compound, symmetry, method, volumetric mass density [g/cm3], avg. NN distance rNN [Å], unit cell dimension a [Å], average nearest-neighbor distance at the 4-coordinate Sb site [Å]
As3 Ga1 P1 Sb3, R3m, DFT-PBEsol, 4.733, 2.582, 3.843, 2.943